{"formula": "bare TiN(100) slab", "case": "reaction [C2H6N]* + Ru(C6H6)(chd) → [C2H6N]Ru(C6H6)* + chd (Ru(C6H6)(chd) = (benzene)(1,3-cyclohexadiene)ruthenium) at a full inhibitor layer of bis(dimethylamino)dimethylsilane (bound by SiMe2(NMe2)2 → SiC4H12N* + C2H6N*; 1.1 per nm²), less one molecule per cell,, lateral cell area: 1.78 nm²", "xc": "rev-vdW-DF2//r2SCAN+rVV10", "remark": "not checked against measurements; from a constrained structure, not a true saddle; its electronic state is in doubt", "transition-state energy (relative to the separated reactants) [eV]": 3.05, "activation barrier (from the adsorbed state) [eV]": 3.84}
{"formula": "adsorbed C atom on TaSi₂(101̄2) with Si termination", "case": "1.0 C/nm², most stable site", "xc": "r2SCAN+rVV10 on rescaled rev-vdW-DF2 geometries", "remark": "the same calculation in rev-vdW-DF2 missed its lab check on pure metals", "adsorption energy (C taken from gaseous CH4 minus 2 H2, negative if exothermic) [eV]": 2.09}
{"formula": "gas-phase dissociative electron attachment e⁻ + 4-CF3C6H4NH2 → C7H5F3N (SMILES [NH]c1ccc(C(F)(F)F)cc1) + H⁻", "case": "parent molecule: 4-(trifluoromethyl)aniline", "xc": "r2SCAN-D4//ωB97X-D3(BJ)", "remark": "not checked against measurements", "thermochemical threshold energy at 0 K [eV]": 3.13}
{"formula": "wurtzite Al0.75Sc0.25N with Zr on 6.25% of the cation sites and compensating vacancies on 2.08% of the cation sites", "case": "(0001) film at +3% biaxial strain, one quasi-random Al32Sc12Zr3N48 cell, single domain", "xc": "PBEsol", "remark": "not checked against measurements", "elastic constant C11 [GPa]": 269, "elastic constant C12 [GPa]": 137, "elastic constant C13 [GPa]": 129, "elastic constant C33 [GPa]": 123, "elastic constant C44 [GPa]": 122}
{"formula": "F-43m SiGe host with tin incorporated at 1.56% of the germanium lattice positions (3.7×10²⁰ cm⁻³)", "case": "neutral dopants arranged periodically in an ordered alloy, fixed undoped r2SCAN cell, without spin-orbit interaction", "xc": "LAK on r2SCAN geometries", "remark": "not checked against measurements", "shift of the valence band edge on doping (aligned at the host's cores) [eV]": 0.014, "spectral weight kept by the valence band edge [%]": 99, "share of the valence band edge on Sn [%]": 1.8, "shift of the conduction band edge on doping (aligned at the host's cores) [eV]": 0.001, "spectral weight kept by the conduction band edge [%]": 99, "share of the conduction band edge on Sn [%]": 0.9}
{"formula": "indium gallium zinc oxide (InGaZnO₄)", "sg": "P2/m, monoclinic", "case": "vacant Ga site adjacent to substitutional Sn on the Ga site (VGa–SnGa), Ga and Zn ordered in rows, charge -1, spin 1/2, about C1 symmetry, nucleus: Zn with 4 O at 1.91 to 1.98 Å, 2.3 Å from the atom with the most spin", "xc": "DD-PBE0 on HSE06 geometries", "remark": "this charge is never the stable one; the isotropic part lacks core polarization", "isotropic ⁶⁷Zn hyperfine coupling a [MHz]": -25.4, "axial ⁶⁷Zn hyperfine coupling b (A∥ = a + 2b) [MHz]": 3.12}
{"formula": "2×2 Ga adatom structure of clean GaN(0001)", "case": "neutral As atom on N's site, 1.05 nm² slab cell", "xc": "r2SCAN+rVV10", "remark": "includes a rearrangement of the surface", "Bader charge of the As atom (in the fourth atomic layer) [e]": -1.07}
{"formula": "bare Ir(111)", "case": "reaction H2 → H* + H*, 1.02 nm² cell, gas at 10 Pa", "xc": "transition-state theory on rev-vdW-DF2//r2SCAN+rVV10", "remark": "r2SCAN+rVV10 missed its lab check on barriers; no saddle was found", "log10 of the reaction probability per collision (250 °C)": 0.0}
{"formula": "wurtzite BeO, 180° domain wall, (314̄0) wall plane", "case": "IDB*, kink density 1 per 3.5 cells, wall displacement via kink migration", "xc": "r2SCAN", "remark": "not checked against measurements", "wall energy [mJ/m²]": 237.2, "barrier for the whole wall to move one step [mJ/m²]": 142.1, "change in polarization across the wall [μC/cm²]": 247.8}
{"formula": "t-HfO₂ (P42/nmc)", "case": "lattice-matched to the polar phase's (011) plane under +2% biaxial strain, in its own preferred orientation by energy", "xc": "r2SCAN", "remark": "the same calculation in r2SCAN+rVV10 missed its lab check; the tetragonal cell is distorted, and is tetragonal only on average", "mean static permittivity (at fixed strain)": 28.8, "static permittivity normal to the film (at fixed strain, with its fourfold axis in the film's plane)": 38.0, "lowest principal static permittivity (at fixed strain)": 17.6, "middle principal static permittivity (at fixed strain)": 30.7, "highest principal static permittivity (at fixed strain)": 38.0}
{"formula": "CH₂C(CH₂)N* fragmentation step giving CH₂CN* + CH₂* on an Cu(111) slab", "xc": "rev-vdW-DF2", "C-C distance in the transition state (breaking bond) [Å]": 2.39, "magnitude of the transition state's imaginary frequency (rigid slab) [cm-1]": 214, "net Bader charge on the adsorbate in the transition state [e]": -1.06, "zero-point correction to the forward barrier [eV]": -0.15}
{"formula": "amorphous oxide with a metal composition of In:Ga:Zn = 2:2:1", "case": "O atom (bonded to 2 In and 2 Ga; 3.56 Å from the defect) at interstitial H (charge +1; as a hydroxyl; nearest metals Ga at 2.4 Å, Zn at 2.5 Å, Ga at 2.5 Å, Ga at 2.8 Å and In at 2.9 Å)", "xc": "r2SCAN", "remark": "not checked against measurements; a learned potential made the glass; includes a lasting rearrangement of the glass; without the cell's charged background, about 0.2 eV higher per unit of positive charge; with the core hole its sign may differ", "initial-state O 1s binding-energy shift (relative to its element's mean in the defect-free film) [eV]": 0.93, "initial-state O 1s binding-energy shift (relative to the same atom without the defect) [eV]": -0.07}
{"formula": "zinc-blende boron monophosphide", "sg": "F4̄3m, cubic", "case": "substitutional Zr on the B site (ZrB), growth conditions chosen to minimise the dopant's formation energy, chemical potentials of -2.99 eV (Zr) and -0.83 eV (B) referenced to the elements", "xc": "r2SCAN with HSE06 band edges", "remark": "not converged with the cell's size; the defect may not keep this charge in a larger cell; not checked against measurements", "formation energy with Fermi level at valence band top (charge +2) [eV]": 6.33}
{"formula": "dissociation of adsorbed MoO₂Cl₂ into adsorbed MoO₂Cl and Cl on Cl-precovered Mo(110) (8.0 Cl atoms per nm²)", "case": "simulation cell of 1.12 nm² in the surface plane", "xc": "rev-vdW-DF2", "remark": "this method missed its lab check on clean surfaces' barriers; the layer rearranges into a higher form than its reference, and a lower one may exist", "activation barrier from the adsorbed reactant [eV]": 0.48, "energy of the transition state relative to the gas-phase reactant [eV]": -1.04, "energy of the transition state less that on the clean surface, both relative to the gas [eV]": 3.45}
{"formula": "CH₂CH(ads) → CH₂(ads) + CH(ads) on Al-terminated theta-CuAl₂(001)", "xc": "harmonic transition-state theory on RPBE//rev-vdW-DF2", "log10 of the forward rate constant in s⁻¹ (200 °C)": -3.0, "log10 of the forward rate constant in s⁻¹ (300 °C)": -0.1, "log10 of the forward rate constant in s⁻¹ (400 °C)": 1.9, "log10 of the backward rate constant in s⁻¹ (300 °C, per site at unit coverages)": -4.1}
{"formula": "substitutional Pt on the Ti site in amorphous TiN", "case": "mean value over the sites sampled", "xc": "RPBE on r2SCAN geometries", "remark": "not checked against measurements; a learned potential made the glass; sites were chosen for an easy hop of the host's atom", "barrier to hop into a neighbouring Ti vacancy [eV]": 0.47}
{"formula": "a-Si₃N₄ slab terminated by NH₂ (4.3 nm⁻²) and NH (4.3 nm⁻²)", "case": "reaction [C2F3O2]* + Mo(CO)6 → [C2F3O2]Mo(CO)5* + CO at a full inhibitor layer of CF3COOH (bound by CF3COOH + NH2* → C2O2F3* + NH3; 3.4 per nm²), less one molecule per cell,, 1.16 nm² supercell, gas pressure 10 Pa", "xc": "transition-state theory on r2SCAN+rVV10", "remark": "not checked against measurements; its edge-sharing tetrahedra may be unusually reactive; one patch of a glass that a learned potential made; the slab has a lower form; with estimated vibrations", "log10 of the rate constant of desorption of the gaseous product in s⁻¹ (250 °C)": 13.0, "log10 of the reaction probability per collision (250 °C)": -12.0}
{"formula": "zirconium boride (ZrB₂)", "sg": "P6/mmm, hexagonal", "case": "Ru diffusion via vacancies, occupying the Zr lattice site, associated with a missing Zr atom", "xc": "RPBE on r2SCAN geometries", "remark": "not checked against measurements; may not be converged with the cell's size", "solute-vacancy binding energy (positive if they attract) [eV]": 0.65}
{"formula": "titanium trialuminide (TiAl₃)", "sg": "I4/mmm, tetragonal", "case": "B bound to the Ti vacancy, B coordination: 5 Al + 3 Ti, off-lattice host Al", "xc": "r2SCAN", "Bader charge of B [e]": -1.82, "Bader volume of B [Å³]": 16.6}
{"formula": "Ge (Fd-3m) doped with 1.85 at.% substitutional P (8.1×10²⁰ cm⁻³)", "case": "non-SOC calculation, ordered array of neutral impurities, host at its undoped r2SCAN lattice constants, conduction band edge defined at L", "xc": "r2SCAN", "remark": "not checked against measurements", "Fermi level above the conduction band edge (undoped host with as many electrons in rigid bands) [eV]": 0.436, "density of states at the Fermi level (undoped host with as many electrons in rigid bands) [per eV per cm³]": 5e+21}
{"formula": "dissociation of adsorbed Ni(PF₃)₂ into adsorbed Ni(PF₃) and PF₃ on the Si-terminated NiSi₂(111) surface", "xc": "optB88-vdW//rev-vdW-DF2", "remark": "the same calculation in rev-vdW-DF2 missed its lab check", "activation barrier from the adsorbed reactant [eV]": 1.04}
{"formula": "Ir_2 supported on hydroxylated α-Al₂O₃ (0001) with 15.3 bridging OH/nm²", "case": "lowest-lying isomer found, unreacted with the support", "xc": "PBEsol", "remark": "the same calculation in r2SCAN+rVV10 missed its lab check", "binding energy per atom against isolated adatoms (positive if bound) [eV]": 1.82, "energy to detach one atom as an isolated adatom [eV]": 3.64, "energy per atom relative to the bulk metal [eV]": 4.81, "binding energy per atom against free atoms (positive if bound) [eV]": 3.56}
{"formula": "bimolecular gas-phase abstraction step H + NbBr₅ → NbBr₄ + HBr", "xc": "ωB97M-V//ωB97X-D3(BJ)", "remark": "this method missed its lab check on activation energies", "activation enthalpy at 298 K (from separated reactants, doublet path) [kJ/mol]": 7.2}
{"formula": "reaction 1/2 [NiCl2]2(g) + 1/2 Si3H8(g) → NiSi(s) + 1/2 SiCl4(g) + 2 H2(g)", "xc": "r2SCAN+rVV10//rev-vdW-DF2", "remark": "this method missed its lab check, putting depositions too far uphill", "electronic reaction energy [eV]": -3.42, "reaction free energy with each gas at 1 bar (200 °C) [eV]": -3.92, "reaction free energy with each gas at 1 bar (300 °C) [eV]": -4.01, "reaction free energy with each gas at 1 bar (400 °C) [eV]": -4.10}